Compound, Space group, Theory, Shear modulus [GPa], Young's modulus [GPa]
Na₂HgSiTe₄, "I4̄, tetragonal", r2SCAN, 6, 15
EuSnI₄, "P2/c, monoclinic", r2SCAN, 6, 17
CdBeTe₂, "I4̄2d, tetragonal", r2SCAN, 24, 63
CrTiN₂, "R3̄m, rhombohedral", r2SCAN, 193, 472
Sr₂Pb₃O₈, "P6₃mc, hexagonal", r2SCAN, 22, 61
Cd₂Ge₂AsP₃, "C2, monoclinic", r2SCAN, 37, 94
ordered Mn₂Ga₀.₅Al₂.₅, "P4/mmm, tetragonal", r2SCAN, 69, 170
Tb₂FeCo₂, "Cmce, orthorhombic", r2SCAN, 21, 59
ThAsTe, "P4/nmm, tetragonal", r2SCAN, 37, 95
La₂Pt₃P, "R3̄m, rhombohedral", r2SCAN, 50, 134
AgMgInSe₃, "C222₁, orthorhombic", r²SCAN+rVV10, 14, 38
TlCu₄S₃, "P4/mmm, tetragonal", r2SCAN, 18, 49
Cs₂ZrSe₃, "Cmcm, orthorhombic", r2SCAN, 9, 23
DyCrTeO₆, "P3̄1c, trigonal", r²SCAN+U, 82, 211
Hf2CoIn, P4/mmm, r2SCAN, 42, 113
Ca₂BiScO₆, "P2₁/c, monoclinic", r2SCAN, 80, 204